{"formula": "Si: silicon with 1 O and 2 H added, and 1 Si removed, structure 70c3cf", "xc": "PBEsol", "energy relative to the starting structure [eV]": -0.93}